First-principles data

r²SCAN, corrected for spin-orbit coupling gives NaOsO3 [Pnma] a formation energy from the elements of -1.44 eV atom⁻¹. r²SCAN+D3 gives alpha-Ti₃SiC₂ a formation energy from the elements of -0.95 eV atom⁻¹. LDA gives Mn5Si3-type Y₅Si₃ a formation energy from the elements of -0.77 eV atom⁻¹. BEEF-vdW gives GdSi [Pnma] a formation energy from the elements of -0.77 eV atom⁻¹.